First-principles data

r2SCAN+rVV10 predicts that a (10-1)-oriented AgYBaSe₃ surface (P2₁/m) (top layer Ba, then Se) has a displacement of surface barium atoms away from the middle of the slab of -0.44 angstrom.
CCSD(T) embedded in RPA+ gives As migration by the interstitial mechanism in ZnSe (zinc-blende, charge -1) (remark: In r2SCAN, at the highest saddle, a mostly filled level lies 0.18 eV above the host's conduction edge, so with that method's gap the defect may not hold this charge there; this method missed its lab check) an activation energy for 3D migration of 0.78 eV.